Simulation summary

With r2SCAN+rVV10, we obtain for the etch step (*N)SiF3 + HF(g) → *NH + SiF4(g) (HF breaking the last Si-N back bond, with a neighbouring group of the surface as the proton's relay; once the site has reacted with 2 HF) on OH/NH-terminated β-Si3N4(0001) (6.0 OH/nm², 6.0 NH/nm²) (lateral cell size: 1.50 nm²) (remark: the surface is metastable, as it has a lower form) a zero-point energy term ΔZPE in the reaction barrier from the adsorbed state of 0.01 eV, a ZPE correction to the transition-state energy relative to the separated reactants of 0.08 eV, a zero-point energy correction to the adsorption energy prior to reaction of 0.07 eV and a ΔE_ZPE (separated reactants → separated products) of 0.08 eV.
Calculations on the reaction Zr-O-H* + ZrCl4 → Zr-O-ZrCl3* + HCl (next cycle's ligand exchange; following O-H* + ZrCl4 → O-ZrCl3* + HCl and then O-ZrCl3* + H2O → O-ZrCl2(OH)* + HCl and then O-ZrCl2(OH)* + H2O → O-ZrCl(OH)2* + HCl and then O-ZrCl(OH)2* + H2O → O-Zr(OH)3* + HCl; the grafted Zr is bonded to one O and one OH of the surface) on α-cristobalite SiO2(101) at a hydroxyl coverage of 4.9 nm⁻² (one OH per silanol Si) (computational cell spanning 1.63 nm^2) with r2SCAN+rVV10 yield a vibrational zero-point contribution to the energy barrier from the adsorbed state of -0.09 eV, a zero-point energy correction to the transition-state energy relative to the separated reactants of -0.08 eV, a ZPE correction to the pre-reaction adsorption energy of 0.02 eV and a ZPE contribution to ΔE_rxn (separated products relative to separated reactants) of -0.10 eV.
With r2SCAN+rVV10, we obtain for the etch step (*Ge)3Ge(CH3) + H2O(g) → (*Ge)2Ge(CH3)(OH) + *GeH (H2O breaking the Ge-Ge back bond) on Ge(111), with one H on each top Ge atom (1.25 nm² cell) a zero-point energy term ΔZPE in the reaction barrier from the adsorbed state of -0.06 eV, a ZPE correction to the transition-state energy relative to the separated reactants of -0.04 eV, a zero-point energy correction to the adsorption energy prior to reaction of 0.02 eV and a change in zero-point energy from the separated reactants to the product of 0.01 eV.